First-principles data

compound  theory  γ<sub>int</sub> [J m⁻²]
film of Pd<sub>2</sub>Ge on InP (100)  r²SCAN  0.74
Zr on β-Ga2O3(010)  r²SCAN  -3.40
film of YZn<sub>3</sub> on Ge (110)  r²SCAN  0.24
film of PdCoO<sub>2</sub> on diamond (100)  r²SCAN  2.27
GdB6 on In2AsP(001)  r²SCAN  0.31
Pt2Sn3 on 6H-SiC(000-1)  r²SCAN  1.11
film of La on H-terminated diamond (100)  r²SCAN  0.92
film of Ag on α-Ga<sub>2</sub>O<sub>3</sub> (0001)  r²SCAN  1.44
film of ScSi on Si (110), with segregated B  r²SCAN  1.03
film of MoSi<sub>2</sub> on Si (110)  r²SCAN  1.75
film of TiZn<sub>2</sub> on AlGaN<sub>2</sub> (0001)  r²SCAN  -0.57
NbGa3 on β-Ga2O3(100)  r²SCAN  1.77
film of ReSi on Si (100), with segregated Al  r²SCAN  1.35
ScIr on N-terminated diamond(111)  r²SCAN  3.57
film of Er on 3C-SiC (100)  r²SCAN  0.80
Sc3Si5 on diamond(001)  r²SCAN  3.40
film of Ru on In<sub>2</sub>AsP (001)  r²SCAN  0.61
Cu2As on SiGe(001)  r²SCAN  0.09
film of ErSi on Si (110)  r²SCAN  0.96
film of Cu on CdS (10-10)  r²SCAN  1.00
film of TaPd<sub>3</sub> on Ge (110)  r²SCAN  0.59
film of Ti<sub>5</sub>Si<sub>3</sub> on H-terminated diamond (100)  r²SCAN  2.35
V on InAlP2(001)  r²SCAN  -0.32
film of Mg<sub>2</sub>Au on 4H-SiC (000-1)  r²SCAN  1.62